Compound  Space group  Functional  Result
monoclinic TlGdW2O8  C2/c, monoclinic  r2SCAN shifted to the HSE06 gap  energy at which direct absorption first reaches 1 per micrometre 4.53 eV; calculated optical absorption onset relative to Eg 0.19 eV; energy at which direct absorption first reaches 10 per micrometre 4.74 eV; α_direct at λ = 589 nm 0.00 per μm; limiting efficiency of a 0.5-micrometre-thick solar cell based on the direct absorption spectrum 0.0 %
monoclinic Zr2CoCu  P21/m, monoclinic  r2SCAN meta-GGA  volume 16.9 Å³ per atom
orthorhombic LaAu4Ge2  Cmmm, orthorhombic  r2SCAN meta-GGA  enthalpy of formation -0.46 eV atom⁻¹
triclinic Lu(NH3)Cl3  P-1, triclinic  r2SCAN+rVV10  H 1s orbital occupancy per atom 0.4; occupied H 1s band center relative to the valence band maximum -5.53 eV; Cl 3p orbital occupancy per atom 5.5; occupied Cl 3p band center relative to the valence band maximum -1.27 eV
CaPdZn2  Cmcm  r2SCAN meta-GGA  Pd 4d orbital occupancy per atom 9.7; occupied Pd 4d band center relative to the Fermi level -3.28 eV; Zn 3d orbital occupancy per atom 10; occupied Zn 3d band center relative to the Fermi level -7.39 eV
monoclinic K2EuO3  C2/c, monoclinic  r2SCAN meta-GGA  enthalpy of formation -2.05 eV atom⁻¹
triclinic K2TlRuBr6  P-1, triclinic  r2SCAN+rVV10  magnetization M 0.00 μ_B/atom
monoclinic Rh6Ir2Pt  C2/m, monoclinic  r2SCAN meta-GGA  closest Rh–Rh contact distance 2.66 Å; closest Rh–Ir contact distance 2.68 Å; closest Rh–Pt contact distance 2.71 Å